## calcium tantalum oxynitride in Pna2₁, #33
r2SCAN results
V/N: 12.3 Å3/atom

## CaMgPd (112) in Pnma, #62
r²SCAN+rVV10 results
E_vac − EF: 3.43 eV

## Cu₆Zn₂Ge in P1̄, #2
r2SCAN results
elongation of the crystal's equilibrium form: 1.08
flatness of the minimum-surface-energy crystal shape: 1.102
percentage of total facet area from the dominant form in the equilibrium morphology: 27 %
weighted surface energy of the Wulff shape: 1.15 J/m²
formation energy of a 5 nm nanoparticle: 0.094 eV per atom
equilibrium crystal shape (ECS) sphericity Ψ: 0.90

## Ba₃Pt₂Sb₃ in P6̄2m, #189
r2SCAN results
V/N: 33.5 Å3/atom